First-principles data

thermal ALD cycle Co(CH2CHCH2)(CO)3 → purge → SiH3Cl → purge for CoSi on the Co/Si-terminated (100) surface of CoSi, doses: 10 Pa for 2 s then 100 Pa for 10 s, with 5 s purges / a mean-field microkinetic model on rev-vdW-DF2 (worse than guessing on published processes) (remark: this model missed its lab check; growth from the precursor alone may be false; the model has no sink for the precursor's carbon, so any that stays limits growth; no growth of CoSi, with solid SiC favoured; that may be false, as this functional puts deposition too far uphill; not yet steady) / net Co growth per cycle at 200 °C 0.11 atoms/nm² / net Si growth per cycle at 200 °C 0.23 atoms/nm²